DFT results

| compound | symmetry | case | method | remark | magnetization M [μ_B/atom] |
|---|---|---|---|---|---|
| tetragonal RuCoPtNi(110) | P4mm, no. 99 | thickness t = 5.6 Å | DFT (PBEsol) | doubtful | 0.28 |
| orthorhombic HfNb2MnP2 | Pmn21, no. 31 | - | r2SCAN+rVV10 | - | 0.42 |
| MnAlGe | - | (100) film, roughly 10 Å in thickness, outermost Mn sites occupied by Na | DFT (PBE) | - | 0.46 |
| H2MnO2 | - | sheet | LDA+U | - | 1.00 |